Calculated properties

1. amorphous InGaZnO4 (cooled at 270 K/ps), H atom (neighbours Zn at 1.74 Å (which has 4 O), In at 2.06 Å (5 O); nearest O at 2.33 and 2.42 Å) with the most spin in its sphere at interstitial H (charge 0; as H on metal; nearest metals Zn at 1.7 Å, In at 2.1 Å, Ga at 2.7 Å, Zn at 2.8 Å and Ga at 3.0 Å): r2SCAN meta-GGA (remark: a learned potential made the glass; the structure isn't a minimum in HSE06; this form is never the stable one in HSE06) s-channel spin population in the atom's projector augmented-wave sphere 0.185 electrons